{"formula": "tetragonal SnPd₅Si", "sg": "#123", "xc": "r²SCAN+SOC", "remark": "The undoped crystal's own electrons and holes change the coefficient by 10 μV/K or more up to 10²⁰ per cm³ at 300 K, up to 10²¹ at 600 K and up to 10²¹ at 900 K, and the second set's often at heavier doping and lower temperature too. Those values hang on the overlap, and on giving electrons and holes the same relaxation time", "intrinsic conductivity normalised by the relaxation time τ at 300 K [×10¹⁸ per Ω m s]": 250, "intrinsic conductivity normalised by the relaxation time τ at 600 K [×10¹⁸ per Ω m s]": 250, "intrinsic conductivity normalised by the relaxation time τ at 900 K [×10¹⁸ per Ω m s]": 260}
{"formula": "monoclinic Zn₇MgO₈", "sg": "#8", "case": "n-type conduction", "xc": "r²SCAN+SOC", "Seebeck coefficient (1e+18 cm⁻³ doping, 300 K) [μV K⁻¹]": -304, "Seebeck coefficient (1e+19 cm⁻³ doping, 300 K) [μV K⁻¹]": -129, "Seebeck coefficient (1e+20 cm⁻³ doping, 300 K) [μV K⁻¹]": -35}